DFT results

When the (101) facet of lithium bismuth copper oxide Li2BiCu4O8 in I4/mmm (slab: large) is calculated with r2SCAN, the r2SCAN-calculated oxygen adsorption energy ΔE_O is 2.68 eV, the ΔE_OOH* (r2SCAN) is 3.70 eV and the atomic oxygen adsorption energy minus OOH adsorption energy from the r²SCAN meta-GGA is -1.03 eV.
When the zinc hafnium oxide Zn2Hf5O12 in P-1 is calculated with PBE0, the E_form is -3.1 eV per atom.
When the chromium zirconium vanadium nitride CrZr2VN4 in Imma is calculated with r2SCAN, the largest atomic magnetic moment is 2.25 Bohr magnetons, the magnetization is 0.28 T, the absolute spin polarisation at the Fermi level is 44 % and the ferromagnetic stabilization energy relative to the lowest competing magnetic order is -24 meV per magnetic atom.
When O4PTl3(10-10) in P6_3 is calculated with r2SCAN+rVV10, the valence band maximum below the vacuum level is 5.3 eV.
When Al10Ga6Gd12Hf3O48 in R-3 is calculated with HSE06, the computed minimum direct energy gap is 5.15 eV.
We ran r2SCAN on the (0001) facet of platinum niobium nitride Pt2Nb4N3 in P6_3/mmc and found that its surface energy γ is 1.4 J m⁻².
We ran r2SCAN on the Ti-W-Au compound Ti4W8Au3 in I4/mmm and found that its E_form is -0.2 eV per atom.
We ran HSE06 on FLi3S in Pm-3m and found that its computed Eg is 5.7 eV.
We ran r2SCAN on the potassium indium gallium sulfide K2InGaS4 in C2/c and found that its modulus of rigidity is 15 GPa and its Young's modulus E is 38 GPa.
When the scandium hafnium titanium carbide ScHfTiC2 in P-3m1 is calculated with r2SCAN, the modulus of rigidity is 98 GPa and the Young's modulus E is 239 GPa.
When Ag2BaSSe3Si(11-1) in Cm is calculated with r2SCAN+rVV10, the surface energy γ is 0.6 J m⁻².
When the (110) facet of samarium cobalt germanide SmCoGe2 in Cmcm (no spin) is calculated with r2SCAN, the surface energy γ is 1.3 J m⁻².
We ran r2SCAN on the iron cobalt nickel phosphide Fe2CoNiP8 in P1 and found that its ρ_calc is 5.06 g cm⁻³, its energy above the convex hull of competing phases is 42 meV atom⁻¹, its E_coh is 4.24 eV per atom and its density of states at the Fermi level is 0.06 per eV per atom.
We ran PBEsol on the scandium molybdenum silicide Sc2MoSi2 in P4/mbm and found that its mean atomic volume is 17 Å³/atom.
When BInO3 in Cmcm is calculated with r2SCAN+rVV10, the net magnetic moment μ is 0.0 Bohr magnetons per atom.
When CdGeN2 in I-42d is calculated with r2SCAN, the computed minimum direct energy gap is 1.23 eV.